Within r2SCAN+rVV10, the (001) surface of thallium(III) chloride (TlCl3) (C2/m) is found to have an ionization energy of 8.43 eV.